DFT results

Q: What does rev-vdW-DF2 give for an ordered monolayer of the phosphonic acid C12H27O3P (R-PO(OH)2 → RPO3* + H2, R = dodecyl) on bare Cu(100) (4.51 molecules per nm², 2 per cell) (remark: not checked against measurements)?
A: The ΔE<sub>rxn</sub> per molecule (vs uncoated surface + gas, negative if favourable) is -1.91 eV, the SAM formation energy per area vs the unfunctionalized surface and gas-phase precursor (favorable when negative) is -8.6 eV/nm² and the φ (uncoated substrate) is 4.81 eV.

Q: What does optB88-vdW on rev-vdW-DF2 geometries give for an ordered monolayer of the phosphonic acid C8H19O3P (R-PO(OH)2 → RPO3H* + H*, R = octyl, H* on a surface anion) on bare monoclinic HfO2(001) (2.53 molecules per nm², 2 per cell) (remark: not checked against measurements; protons moved, so the layer isn't quite the equation's product; includes a rearrangement of the surface)?
A: The ΔE<sub>rxn</sub> per molecule (vs uncoated surface + gas, negative if favourable) is -4.59 eV.